Simulation summary

Crystal	Symmetry	System	Functional	Result
fcc Ca	Fm-3m	interstitial H	DFT-r2SCAN	binding energy of an extra hydrogen atom to the host lattice 1.60 eV; relaxation volume Ω_rel of an interstitial hydrogen atom -4.0 Å^3; change in total magnetic moment of the cell on adding one H atom 1.01 Bohr magnetons
Ag3Sr7	P63mc	H_i center	DFT-r2SCAN	binding energy of an extra hydrogen atom to the host lattice 0.93 eV; relaxation volume Ω_rel of an interstitial hydrogen atom -3.2 Å^3
TiZrAs	I4/mmm	H_i center	DFT-r2SCAN	binding energy of an extra hydrogen atom to the host lattice 0.75 eV; relaxation volume Ω_rel of an interstitial hydrogen atom 1.0 Å^3; change in total magnetic moment of the cell on adding one H atom 0.00 Bohr magnetons
TiHf2N3	I4/mmm	H_i center	DFT-r2SCAN	binding energy of an extra hydrogen atom to the host lattice -1.66 eV; relaxation volume Ω_rel of an interstitial hydrogen atom 3.2 Å^3; change in total magnetic moment of the cell on adding one H atom 0.00 Bohr magnetons
ZnTi2N	Cmcm	H_i center	DFT-r2SCAN	binding energy of an extra hydrogen atom to the host lattice 0.40 eV; relaxation volume Ω_rel of an interstitial hydrogen atom 1.2 Å^3; change in total magnetic moment of the cell on adding one H atom 0.00 Bohr magnetons
Hg2Ag5Mg	Pbam	H_i center	DFT-r2SCAN	binding energy of an extra hydrogen atom to the host lattice -0.60 eV; relaxation volume Ω_rel of an interstitial hydrogen atom 3.9 Å^3; change in total magnetic moment of the cell on adding one H atom 0.00 Bohr magnetons
Nb2Ti3B6	Cmmm	H_i center	DFT-r2SCAN	binding energy of an extra hydrogen atom to the host lattice 0.13 eV; relaxation volume Ω_rel of an interstitial hydrogen atom 1.6 Å^3; change in total magnetic moment of the cell on adding one H atom 0.00 Bohr magnetons
Cu3Pt9B5	P-62m	H_i center	DFT-r2SCAN	binding energy of an extra hydrogen atom to the host lattice -0.65 eV; relaxation volume Ω_rel of an interstitial hydrogen atom 3.0 Å^3; change in total magnetic moment of the cell on adding one H atom 0.00 Bohr magnetons
ordered Hf0.5Zr0.5N	R-3m	H_i center	revTPSS	binding energy of an extra hydrogen atom to the host lattice -1.40 eV; relaxation volume Ω_rel of an interstitial hydrogen atom 3.0 Å^3; change in total magnetic moment of the cell on adding one H atom 0.00 Bohr magnetons
Nb3AlC	Cmcm	interstitial H	DFT-r2SCAN	binding energy of an extra hydrogen atom to the host lattice 0.35 eV; relaxation volume Ω_rel of an interstitial hydrogen atom 1.3 Å^3; change in total magnetic moment of the cell on adding one H atom 0.00 Bohr magnetons
Ga3Zn3Sc2	Pmmm	H_i center	DFT-r2SCAN	binding energy of an extra hydrogen atom to the host lattice -0.14 eV; relaxation volume Ω_rel of an interstitial hydrogen atom 2.4 Å^3; change in total magnetic moment of the cell on adding one H atom 0.00 Bohr magnetons
Pt2Ni13	P-1	H_i center	DFT-r2SCAN	binding energy of an extra hydrogen atom to the host lattice 0.02 eV; relaxation volume Ω_rel of an interstitial hydrogen atom 1.8 Å^3; change in total magnetic moment of the cell on adding one H atom -0.29 Bohr magnetons; net magnetic moment reduction caused by one added H atom 0.29 Bohr magnetons